First-principles data

With PBEsol, we obtain for the (10-10) facet of 2H-CSi (space group P6_3mc) (H-terminated 13.3 Å slab) an ionization energy of 4.92 eV.
With PBEsol, we obtain for the point defect Ta_{Zr}^{×} in C2TaZr (space group P4/mmm) (32-atom host supercell) a density of states within about 0.4 eV of the Fermi level of 0.267 states/eV per atom.
Calculations on the point defect I_{Se} in a sheet of GePtS2Se2 (1 out of 12) with PBEsol (remark: doubtful) yield a work function of 4.89 eV.
With r2SCAN, we obtain for Au2O3 (space group Fdd2) a calculated smallest direct gap of 1.515 eV.